{"compound": "trigonal NaAsTeO6", "space_group": "P312, no. 149", "method": "HSE06", "theoretical minimum vertical gap between the valence and conduction bands [eV]": 5.09}